Computed values

[r2SCAN] CaRh3Sn2 (P6mm): resistivity times mean free path along worst axis = 28.8 ×10⁻¹⁶ Ω m²
[r2SCAN+rVV10] CsZnAmTe3 (Cmcm): mean Bader charge (Cs) = 0.78 e, mean Bader charge (Zn) = 0.53 e, mean Bader charge (Am) = 1.48 e, mean Bader charge (Te) = -0.93 e